First-principles data

r2SCAN+rVV10 predicts that monoclinic CuI$_3$Rb$_2$ (C2/c) has an electric field gradient V$_{zz}$ at Rb of 2.52 ×10²¹ V/m², an electric field gradient asymmetry η at the rubidium nucleus of 0.44, a modulus of the rubidium nuclear quadrupole coupling e²Qq/h of 8.14 MHz, a highest NQR transition frequency for Rb of 4.20 MHz, an electric field gradient V$_{zz}$ at Cu of 8.49 ×10²¹ V/m² and an electric field gradient asymmetry η at the copper nucleus of 0.08.

r2SCAN+rVV10 gives cubic Rh$_2$Te$_4$Zn (Fd$\bar{3}$m) a Rh–Te nearest-neighbor distance of 2.65 Å and a Zn–Te nearest-neighbor distance of 2.67 Å.